Simulation summary

LiPS3 (space group C2/m, No. 12) was studied in DFT (r2SCAN), where its formation enthalpy equals -0.7 eV/atom.
sodium metaphosphate (space group C2/c, No. 15) was studied in DFT (r2SCAN), where its formation enthalpy equals -2.4 eV/atom. As measured, (NaPO3)3 (Pnma) has a formation enthalpy of -873 kcal/mol (298 K).
barium zinc sulfide (BaZnS2) (space group Cmc2_1, No. 36) was studied in HSEsol, where its formation enthalpy equals -1.6 eV/atom.
Within DFT (PBE), lithium fluoride (LiF3) (space group I-4m2, No. 119) (no spin) is found to have a formation enthalpy of -1.4 eV/atom.
Within DFT (PBE), barium disulfide (space group C2/c, No. 15) is found to have a formation enthalpy of -1.5 eV/atom.
tin(II) tungstate (space group I4_1md, No. 109) was studied in r2SCAN+U, where its formation enthalpy equals -2.0 eV/atom. In experiments on SnWO4 (phase not stated), the formation enthalpy is -1163 kJ/mol (298 K).
scandium iron cobalt carbide (Sc2FeCoC2) (space group P4_2/mcm, No. 132) was studied in DFT (r2SCAN), where its formation enthalpy equals -0.4 eV/atom.
C4Cl6 (space group R-3, No. 148) was studied in r2SCAN+rVV10, where its formation enthalpy equals 0.1 eV/atom.